Simulation summary

transition-state theory on ωB97M-V//r2SCAN+rVV10 gives the reaction OH* + phenol → OPh* + H2O on OH-terminated amorphous SiO₂ (4.1 OH nm⁻²) (1.45 nm² cell, gas at 10 Pa) (remark: not checked against measurements; one patch of a glass that a learned potential made; the slab has a lower form) a kB T² d ln k_des/dT for the gaseous product at 250 °C of 0.44 eV and a log10[k_des(product) (s⁻¹)] at 250 °C of 11.4.